- Ta3B4 (space group Immm), Hf substituting for Ta (7-fold site), 1 in 15: r²SCAN a 3.134 Å, unit-cell edge length b 3.297 Å, unit cell dimension c 14.05 Å, mean dopant-site bond length (CN = 7) 2.425 Å, ΔV/V (per-atom volumes) 0.659 %
- rubidium strontium cadmium arsenide (Rb₂SrCdAs₂) (space group P4̄m2, tetragonal), Cd-site Li (Li_Cd), 1 in 4: SOGGA (remark: doubtful: it includes the strain energy of another functional's geometry) substitution energy E_sub 0.6 eV
- Ag2CuSbSe4 (space group I-42m), (100) surface, 14.3 Å film: rev-vdW-DF2 (remark: doubtful: it includes the strain energy of another functional's geometry) E_surf 0.5 J/m^2
- Te4O9 (space group R-3), Ir substituting for Te (6-fold site), 1 in 16: CAM-B3LYP (remark: doubtful) calculated widest band gap in the vicinity of the Fermi level 4.903 eV
- mercury zinc telluride (HgZn₄Te₅) (space group I4̄m2, tetragonal), Te-site Bi (Bi_Te) (site 1 of 3), 1 in 25: r2SCAN+D3(BJ) (remark: doubtful: it includes the strain energy of another functional's geometry) substitution energy E_sub 2.2 eV
- cesium rubidium telluride (CsRbTe₃) (space group Cmc2₁, orthorhombic), (110) surface plane, 6.8 Å film: r²SCAN ionization potential (IP) 4.0 eV
- uranium copper arsenide (UCu₂As₂) (space group P3̄m1, trigonal), (112̄0) surface plane, 4.0 Å film: HSE (remark: doubtful) E_vac − E_CBM 3.4 eV
- cerium nickel phosphide (CeNi₂P₂) (space group I4/mmm, tetragonal), (100) surface plane, 7.8 Å film: GGA-PBEsol E_surf 1.8 J/m^2
- zinc peroxide (ZnO₂) (space group Pa3̄, cubic), Zn-site Cu (Cu_Zn), 1 in 16: r²SCAN substitution energy E_sub 2.1 eV
- lanthanum copper tin antimonide (LaCu₂SnSb) (space group Cmme, orthorhombic), Cu-site Pd (Pd_Cu) (5-fold site), 1 in 12: HISS electronic density of states near the Fermi level (within about 0.4 eV) 0.142 states/eV per atom
- strontium lanthanum zirconium oxide (SrLa₂ZrO₆) (space group R3, rhombohedral), Zr-site vanadium, 1 in 4: GGA-PBEsol calculated HOMO-LUMO gap 0.105 eV
- copper tin telluride (Cu₂SnTe₃) (space group Imm2, orthorhombic), (100) surface plane, 8.6 Å film: r2SCAN+SOC calculated bandgap 0.0 eV
- Cs2ThI6 (space group P-3m1), (0001) surface, 20.5 Å film: r2SCAN+D4 E_vac − E_CBM 2.6 eV
- niobium manganese arsenide (NbMnAs) (space group P6̄2m, hexagonal), (101̄0) surface plane, 16.7 Å film: HSE (remark: not the ground state; doubtful: it includes the strain energy of another functional's geometry) E_surf 1.4 J/m^2
- RbCl2F (space group P4/mmm), (110) surface, 8.4 Å film: GGA-PBEsol E_vac − E_CBM 3.8 eV
- Bi2Sb4Se3Te6 (space group P3m1), neutral Te vacancy (site 1 of 6), 45-atom cell, from the pure elements: GGA-PBEsol (remark: doubtful: it includes the strain energy of another functional's geometry) formation energy E_f 1.6 eV
- Y2TaPt4Ge3 (space group C222), In substituting for Ge (5-fold site), 1 in 9: PET-OMat-S (machine-learned potential) substitution energy E_sub 0.9 eV
- Nb₂IrCo₃ intermetallic (space group P6₃/mmc, hexagonal): GGA-PBEsol C33 428.2 GPa, C44 69.93 GPa, Poisson's ratio ν_H in the Hill approximation 0.337, longitudinal sound speed in the polycrystalline material 5.895 km/s, polycrystalline transverse sound velocity 2.923 km/s, elastic Debye temperature θ_D 414.6 K
- TiN₃Cl₃ (space group P1̄, triclinic), neutral Cl vacancy defect (Vac_Cl) (site 2 of 3), 28-atom cell: HSE06+D3(BJ) (remark: doubtful) calculated widest band gap in the vicinity of the Fermi level 1.781 eV
- LaYCu2Si2 (space group P-3m1), (11-20) surface, 6.2 Å film: GGA-PBEsol (remark: doubtful: the cells may differ in a second way, such as a distortion that only some of them made, so their differences needn't come from the stated change) electron work function 3.9 eV
- Pt₅SbSi (space group P4/mmm, tetragonal): HSE V/N 16 Å³ per atom
- BaCaPtAl intermetallic (space group R3m, rhombohedral), Ba-site K (K_Ba), 1 in 7: HSEsol electronic density of states near the Fermi level (within about 0.4 eV) 0.696 states/eV per atom
- Al₅AsSb₄ (space group Imm2, orthorhombic), (100) surface plane, 6.4 Å film: MS-PBEl ionization potential (IP) 5.1 eV
- Ba₃Sn₅ intermetallic (space group Cmcm, orthorhombic), Ba-site Ca (Ca_Ba) (10-fold site), 1 in 12: GGA-PBEsol substitution energy E_sub 0.6 eV
- normal spinel magnesium aluminum oxide, Al-site Hg (Hg_Al), 1 in 16: r²SCAN a 8.155 Å, mean dopant-site bond length (CN = 6) 2.217 Å, ΔV/V (per-atom volumes) 2.642 %
- Sn3Sb2Se6 (space group P-31m), Cu substituting for Sn (site 2 of 2), 1 in 9: r²SCAN (remark: doubtful) electronic density of states near the Fermi level (within about 0.4 eV) 0.182 states/eV per atom
- CeNi9Si2 (space group I41/amd), Pt substituting for Ni (12-fold site), 1 in 18: r²SCAN a 9.761 Å, unit cell dimension c 6.162 Å, mean dopant-site bond length (CN = 12) 2.624 Å, ΔV/V (per-atom volumes) 1.747 %
- magnesium hafnium titanium oxide (Mg₂HfTi₃O₁₀) (space group Cm, monoclinic), Ti-site vanadium (site 3 of 3), 16.7% V: optB86b-vdW+U M_tot per cell 0.999 μB, highest spin moment of any atom 1.012 μB
- CuF3, neutral Cu vacancy in a sheet, 32-atom cell, F-rich: HSE (remark: doubtful: two programs disagree under PBEsol) formation energy E_f 4.2 eV
- L12 Fe₃Ni, (111) surface plane, 4.0 Å film: DFT-LDA calculated bandgap 0.0 eV
- BaMg₆Ag₄ intermetallic (space group P6̄m2, hexagonal), neutral Ag on the Mg site (Ag_Mg) (12-fold site), 33-atom cell, from the pure elements: r²SCAN formation energy E_f 0.1 eV
- ZrTiV2Si8 (space group P1), neutral V vacancy (10-fold site), 36-atom cell: HSE electronic density of states near the Fermi level (within about 0.4 eV) 0.281 states/eV per atom